First-principles data

According to AM05, a neutral S antisite on the Se site (site 2 of 2) in ordered PbS₀.₄Se₀.₄Te₀.₂ in Cm, monoclinic (30-atom cell, from the pure elements) (remark: doubtful: it includes the strain energy of another functional's geometry) has a ΔE_f of 0.18 eV.
At the r2SCAN level, a neutral Ga-on-In antisite (site 1 of 4) in In2GaPAs2 in P3m1 (48-atom cell, from the pure elements) shows a ΔE_f of -0.17 eV.
At the MACE-MPA-0+D3(BJ) (machine-learned potential) level, a neutral Sr-site vacancy (10-fold site) in Sr₃AlO₄H in I4/mcm, tetragonal (36-atom cell, from the pure elements) shows a ΔE_f of 3.75 eV.
According to PBEsol, a neutral S-site vacancy (next to 1 Cd and 3 Zn) in Cd₂ZnSSe₂ in P3m1, trigonal (36-atom cell, from the pure elements) has a ΔE_f of 2.89 eV.
At the N12 level, a neutral Ba-site vacancy in ordered Ba₀.₅Sr₀.₅Ge in Pmc2₁, orthorhombic (32-atom cell, from the pure elements) (remark: doubtful: it includes the strain energy of another functional's geometry) shows a ΔE_f of 2.17 eV.
At the N12 level, a neutral Zn vacancy (next to 6 Hf, 1 In and 4 Zn) in Hf2Zn3In in Fmmm (36-atom cell, from the pure elements) (remark: doubtful: it includes the strain energy of another functional's geometry) shows a ΔE_f of 2.06 eV.
At the LDA level, a neutral Rh-site vacancy in palladium rhodium selenide (PdRh₂Se₄) in I4₁/amd, tetragonal (28-atom cell, from the pure elements) (remark: doubtful: it includes the strain energy of another functional's geometry) shows a ΔE_f of 2.12 eV.
At the HSE06 level, a neutral Ge-site vacancy (next to 5 Ge and 5 Mo) in TaMo₃Ge₇Si in Pm, monoclinic (24-atom cell, from the pure elements) (remark: doubtful: it includes the strain energy of another functional's geometry) shows a ΔE_f of 3.94 eV.